Computed values

| formula | case | theory | remark | result |
|---|---|---|---|---|
| the reaction Ir(cyclo[CCHCHCHCH])(CO)2* → Ir(CO)2* + cyclo[CCHCHCHCH]* on Ir(100) | - | harmonic transition-state theory on optB88-vdW//rev-vdW-DF2 | the same calculation in rev-vdW-DF2 missed its lab check on barriers; an adsorbate's ring lies on the surface, and has nearly left its metal | log10 k_fwd (s⁻¹) at 200 °C 5.5; log10 k_fwd (s⁻¹) at 300 °C 6.8; log10 k_fwd (s⁻¹) at 400 °C 7.7 |
| the reaction Rh(C2H4)2(acac)* → Rh(C2H4)2* + acac* on Rh(111) precovered with 5.1 C2H5 per nm² | 1.57 nm² cell, acac: acetylacetonate | harmonic transition-state theory on r2SCAN+rVV10//rev-vdW-DF2 | the same calculation in rev-vdW-DF2 missed its lab check on clean surfaces' barriers; DFT didn't follow the whole path; the slab's lower magnetic state isn't used; may be too fast, as any rise to the separated fragments isn't counted | log10 k_fwd (s⁻¹) at 200 °C -13.3; log10 k_fwd (s⁻¹) at 300 °C -8.7; log10 k_fwd (s⁻¹) at 400 °C -5.4; log10 of the reactive sticking coefficient at 300 °C, neglecting site blocking by the layer -20.0 |
| reaction Ru(Me-amd)2(CO)2* → Ru(Me-amd)2(CO)* + CO* on Ru(0001) precovered with 5.7 NH per nm² | 1.59 nm² cell, Me-amd: N,N'-dimethylacetamidinate | harmonic transition-state theory on RPBE//rev-vdW-DF2 | may be too fast, as any rise to the separated fragments isn't counted; the reactant is unbound in this method, so this means little | log10 k_fwd (s⁻¹) at 200 °C 10.8; log10 k_fwd (s⁻¹) at 300 °C 11.2; log10 k_fwd (s⁻¹) at 400 °C 11.6 |
| formation of 2 H* from surface-bound H2 on the (110) facet of Mo with an adlayer of 2.3 acetylacetonate ligands per nm² | 1.75 nm² cell, acac: acetylacetonate | harmonic transition-state theory on RPBE//rev-vdW-DF2 | the layer has a lower arrangement that the search missed | log10 k_fwd (s⁻¹) at 200 °C 13.0; log10 k_fwd (s⁻¹) at 300 °C 13.1; log10 k_fwd (s⁻¹) at 400 °C 13.1; log10 of the backward rate constant in site⁻¹ s⁻¹ at 300 °C and unit coverages 7.1; log10 of the reactive sticking coefficient at 300 °C, neglecting site blocking by the layer -1.1 |
| Al(CH3)2Cl* → Al(CH3)2* + Cl* on Al/Ni-terminated NiAl(110) with 3.0 (EtCp) per nm² already adsorbed | in-plane cell area 1.64 nm² | harmonic transition-state theory on r2SCAN+rVV10//rev-vdW-DF2 | the same calculation in rev-vdW-DF2 missed its lab check on clean surfaces' barriers; it may split as it lands; getting through the layer probably has a higher barrier; may be too fast, as any rise to the separated fragments isn't counted | log10 k_fwd (s⁻¹) at 200 °C -2.1; log10 k_fwd (s⁻¹) at 300 °C 0.3; log10 k_fwd (s⁻¹) at 400 °C 2.0 |
| surface reaction CH3CHCH2_ads → CH3CCH2_ads + H_ads on HfN(100), Hf/N termination | - | harmonic transition-state theory on RPBE//rev-vdW-DF2 | - | log10 k_fwd (s⁻¹) at 200 °C 2.6; log10 k_fwd (s⁻¹) at 300 °C 4.4; log10 k_fwd (s⁻¹) at 400 °C 5.8; log10 of the backward rate constant in site⁻¹ s⁻¹ at 300 °C and unit coverages 4.4; log₁₀ of the surface reaction probability per collision from the gas phase at 300 °C -10.7 |
| surface reaction CHOH_ads → HCO_ads + H_ads on RuAl(110), Al/Ru termination | - | harmonic transition-state theory on rev-vdW-DF2 | this method missed its lab check on barriers; further bonds break past the saddle | log10 k_fwd (s⁻¹) at 200 °C 7.5; log10 k_fwd (s⁻¹) at 300 °C 8.6; log10 k_fwd (s⁻¹) at 400 °C 9.3; log10 of the backward rate constant in site⁻¹ s⁻¹ at 300 °C and unit coverages -0.1 |
| the reaction cyclo[C(CH3)N(CH3)SiH2N(CH3)]* → cyclo[C(CH3)N(CH3)SiHN(CH3)]* + H* on Ni/Si-terminated NiSi(010) (axes b < a < c) | - | harmonic transition-state theory on r2SCAN+rVV10//rev-vdW-DF2 | the same calculation in rev-vdW-DF2 missed its lab check on barriers | log10 k_fwd (s⁻¹) at 200 °C 10.4; log10 k_fwd (s⁻¹) at 300 °C 10.9; log10 k_fwd (s⁻¹) at 400 °C 11.2; log10 of the backward rate constant in site⁻¹ s⁻¹ at 300 °C and unit coverages 7.5 |